DFT results

amorphous In-Ga oxide (In:Ga = 1:1), Ga atom (bonded to 4 O; 3.34 Å from the defect) at interstitial H (charge +1; as a hydroxyl; nearest metals Ga at 2.4 Å, In at 2.7 Å, In at 2.8 Å, Ga at 3.1 Å and Ga at 3.3 Å) by r2SCAN (remark: not checked against measurements; a learned potential made the glass; without the cell's charged background, about 0.2 eV higher per unit of positive charge; with the core hole its sign may differ) → Ga 1s XPS binding energy shift (initial-state approximation) referenced to the mean of all Ga sites in the defect-free film 0.19 eV, initial-state Ga 1s core-level binding energy shift relative to the same atom in the defect-free structure -0.01 eV